PET-MAD-S 1.6 (machine-learned potential) gives Bi4Si3O12 (I-43d, cubic) (+1.6% strain along the [001] axis, no transverse cell relaxation) a strain energy Es of 1.486 meV atom⁻¹ and a stress along the uniaxial loading direction (positive for tension) of 2.024 GPa.
r2SCAN+rVV10 predicts that Si2O3 (Cmcm, orthorhombic) (remark: doubtful: it includes the strain energy of another functional's geometry) has a formation energy from the elements of -2.14 eV/atom.
GGA-PBEsol predicts that InAl2P3 (P3m1, trigonal) (-2.4% (0001) biaxial strain) has a lowest optical-branch frequency at the BZ center (negative for an imaginary mode) of 60.58 cm^-1 and an average high-frequency dielectric constant of 8.997.
r²SCAN gives LiNiO6Cl (P312, trigonal) a calculated minimum direct band gap of 1.574 eV.
MACE-MPA-0 (machine-learned potential) gives CoAgNi2Ge4 (Pm) a lowest optical-branch frequency at the BZ center (negative for an imaginary mode) of 77.45 cm^-1.
GGA-PBE gives Ti4GeC3 (P-43m, cubic) an elastic constant C11 of 159.6 GPa, an elastic constant C12 of 114.0 GPa and an elastic constant C44 of -3.23 GPa.
PBE+D3(BJ) gives InGaS2 (P63mc, hexagonal) a mean atomic volume of 23.8 Å³ per atom.
rSCAN predicts that TiNbN2 (C2/m) (-0.75% uniaxial strain along [010]) has a mean atomic volume of 10.2 Å³ per atom.
r2SCAN+rVV10 predicts that β-Sn3N4 (remark: doubtful) has a direction-averaged hole mass mh (harmonic mean) of 2.322 m_e.
PET-OMat-S (machine-learned potential) gives KCuVN2 (P-4m2, tetragonal) a mean atomic volume of 15.6 Å³ per atom.
HSE06+D3(BJ) predicts that CuSnO3 (R32, rhombohedral) has a calculated electronic band gap of 0.00 eV.
GGA-PBE gives CsKCl2 (R-3m) (+1% biaxial strain in the (0001) plane) a mean atomic volume of 38.3 Å³ per atom.